formula	space group	theory	result
PuSbO5	C2/c	r²SCAN+U	field gradient Vzz (Sb) -17.4 ×10²¹ V/m²; field gradient's asymmetry (Sb) 0.78; quadrupole coupling size (Sb) 228 MHz; highest NQR line (Sb) 62.7 MHz
tetragonal TiPd₅Si	P4/mmm	r²SCAN	bulk modulus 190 GPa
orthorhombic CsZnUTe₃	Cmcm	HSE06	calculated least direct gap 1.29 eV
CaCu8Sn3	P3m1	r²SCAN	permittivity at 633 nm (ε1) -18; permittivity at 633 nm (ε2) 25
hexagonal UAuSi	P6̄m2	r²SCAN	interband ε2 (0.5 eV) 39; interband ε2 (0.75 eV) 32; interband ε2 (1 eV) 20; interband ε2 (1.25 eV) 20; interband ε2 (1.5 eV) 21; interband ε2 (2 eV) 19
tetragonal HfMnAl₅	P4/mmm	r²SCAN	volume 16.6 Å³ per atom
Sr3Co2AmO8	P1	r²SCAN+U	formation energy -2.43 eV per atom
tetragonal BaPd₂P₂	P4/mmm	r²SCAN	states at the Fermi level per eV per atom of its element (Ba 5d) 0.18; states at the Fermi level per eV per atom of its element (Pd 4d) 0.12; states at the Fermi level per eV per atom of its element (P 3p) 0.23